crystal, space group, system, theory, work function φ [eV]
(100) CaScTiPt2 surface, "I-4m2, no. 119", slab thickness = 8.7 Å, DFT (LDA), 3.66
(10-10) TaAgS2 surface, "P6_3/mmc, no. 194", slab thickness = 5.7 Å, r2SCAN+D3(BJ)-ATM, 4.40
(110) ScNiCu surface, "I4mm, no. 107", slab thickness = 11.3 Å, DFT-r2SCAN, 3.64
Au3Sb2, -, "(0001) film, about 8 Å thick, with platinum in place of the outermost gold", PBEsol+SOC, 4.76